[r2SCAN] beta-Sn3N4 in P63/m, (0001) surface, 6.9 Å film: surface energy = 1.8 J/m²
[r2SCAN] Heusler VFe2Sn, neutral vacant vanadium site, 32-atom cell, from the pure elements (remark: not the ground state; doubtful: it includes the strain energy of another functional's geometry): defect formation energy = 2.4 eV
[PBEsol] NbSi3C4 in P3m1, Ta substitutional on Nb, 1 in 4: density of states within about 0.4 eV of the Fermi level = 0.250 states/eV per atom
[LDA] Zr2S2SeTe in Pm, sheet, 2 layers (remark: doubtful): work function = 5.2 eV
[PBE+D3(BJ)] BiIn2SbTe6 in Cm, 2D form, 1 layer: mean distance to the nearest neighbour = 2.969 Å, height between the outermost atoms = 7.297 Å, lattice constant a = 4.271 Å, lattice constant b = 7.331 Å
[PBE] Sc2BC2, (110)-oriented film, about 9 Å thick, with Be for the outermost Sc: calculated band gap = 0.0 eV
[PBE] Al4As3P in P-43m, neutral vacant Al site, 32-atom cell (remark: doubtful: the moment doesn't fit the electron count, so bands are partly filled on this k-mesh): net spin moment of the cell = 1.881 μB, largest spin moment on one atom = 0.158 μB
[rigid-ion Morse (force field)] Zr3TiO8 in C222: volume = 14 Å³ per atom
[PBE] KNa2Nb3S9 in P3m1: energy of formation = -0.9 eV per atom
[PBE] WMoSi4 in Cmme, (110) slab, 5.9 Å film: work function = 4.8 eV
[PBE] In2O3 in Pbcn, (010) surface, 11.2 Å film: surface energy = 1.2 J/m²
[r2SCAN] SrBi2O6 in P-31m, (11-20) slab, 5.6 Å film: electron affinity = 6.0 eV
[PBEsol] InGaNAs in P3m1, (11-20) surface, 5.6 Å film: ionization potential = 5.1 eV
[PBE] BiPTa2O4S4 in Cm, 2D form, 1 layer: hole mass (harmonic mean over directions) = 2.601 m_e
[PBE] GaAl3O6 in R3, Zn substituting for Al (site 1 of 3), 1 in 12: net spin moment of the cell = 1 μB, largest spin moment on one atom = 0.117 μB
[r²SCAN+D3(BJ)] Hf4S5ClSe2 in P3m1, middle pair (remark: doubtful: the moment doesn't fit the electron count, so bands are partly filled on this k-mesh): calculated widest gap near the Fermi level = 0.863 eV, calculated gap between filled and empty levels = 0.000 eV
[PBEsol] LaFeSi in P4/nmm, (100) slab, 4.0 Å film: surface energy = 1.4 J/m²
[PBEsol] Ga4As3Sb in Cm, (010) slab, 4.1 Å film: mean distance to the nearest neighbour = 2.435 Å, distance between the film's outermost nuclei = 3.181 Å, shortest distance between two atoms = 2.407 Å
[SevenNet-0 (machine-learned potential)] cuprite-type disilver oxide, (111) slab, 8.0 Å film: surface energy = 0.5 J/m²
[PET-OMat-S (machine-learned potential)] NiIn2 in I4/mcm: shear modulus (Hill average) = 21.14 GPa, Young's modulus (Hill average) = 56.47 GPa, elastic constant C11 = 105.4 GPa, elastic constant C12 = 61.42 GPa, elastic constant C13 = 43.64 GPa, elastic constant C33 = 54.07 GPa
[r²SCAN+D4] boehmite (HAlO2) in Cmc21, neutral vacant Al site, 32-atom cell: net spin moment of the cell = 3 μB, largest spin moment on one atom = 0.435 μB
[PBEsol] C40 vanadium disilicide in P6422, (0001) slab, 10.5 Å film: density of states within about 0.2 eV of the Fermi level = 0.655 states/eV per atom, spin polarisation near the Fermi level = -6.78 %, largest spin moment on one atom = 0.962 μB
[MACE-MPA-0 (machine-learned potential)] BaSrHf2O6 in Cmmm: elastic Debye temperature = 471.3 K
[PBE] Ga2AlNAs2 in Imm2, Zn substituting for Ga (next to 4 As), 1 in 10 (remark: doubtful: it includes the strain energy of another functional's geometry): substitution energy = 0.7 eV